CaPd2Au5 [Pbam] was studied in r2SCAN meta-GGA, where its ε<sub>2</sub> at 3 eV excluding the intraband (Drude) term equals 10 and its ε<sub>2</sub> at 5 eV excluding the intraband (Drude) term equals 5.2.